monoclinic HfO2 (P21/c, no. 14), Al_Hf-H_i associate, net spin 1 μB at charge -1 and 0 μB at charge -2, in a metastable form at charge -1 by r²SCAN (remark: one charge is never the lowest (negative U); it has rearranged away from the named sites; such energies were too low in their lab check) → vertical luminescence energy for conduction-band electron capture, initial defect charge -1 0.67 eV, E_opt (vertical), electron photoionization to the conduction band from charge -2 4.01 eV